{"compound": "La6RhAl2", "space_group": "P-62m", "method": "r2SCAN", "Al-site V_zz [×10²¹ V/m²]": 2.81, "η_Q(Al)": 0.08, "magnitude of C_Q(Al) [MHz]": 9.95, "highest Al NQR frequency [MHz]": 2.98}